{"compound": "SiH4 precursor or reactant on an unpassivated β-Mo2N(001) surface", "system": "coverage 0.69 per nm², intact", "method": "rev-vdW-DF2", "remark": "the surface is metastable, as it has a lower form; at best metastable, as a reacted form is lower in r2SCAN+rVV10", "shortest Si_ads–N_surf bond distance [Å]": 1.76}
{"compound": "SiH4 on unpassivated ZrN(100)", "system": "coverage 0.73 per nm², intact", "method": "rev-vdW-DF2", "shortest Si_ads–N_surf bond distance [Å]": 1.76}
{"compound": "SiH3(NiPr2) on unpassivated TiN(100)", "system": "coverage 0.86 per nm², intact", "method": "rev-vdW-DF2", "shortest Si_ads–N_surf bond distance [Å]": 1.78}
{"compound": "SiCl4 adsorbed on β-Si3N4(0001) with 6.0 NH2 and 6.0 NH per nm²", "system": "coverage 0.67 per nm², intact", "method": "r2SCAN+rVV10", "shortest Si_ads–N_surf bond distance [Å]": 1.84, "closest H···Cl hydrogen-bonding contact, surface N-H as donor [Å]": 2.40, "largest Δd(Si-Cl) on adsorption [Å]": 0.204}
{"compound": "SiCl4 adsorbed on clean tetragonal W2N(001) (β-Mo2N type)", "system": "coverage 0.68 per nm², intact", "method": "vdW-DF2", "remark": "the surface is metastable, as it has a lower form; at best metastable, as a reacted form is lower in r2SCAN+rVV10; a bond of the surface opens", "shortest Si_ads–N_surf bond distance [Å]": 1.73}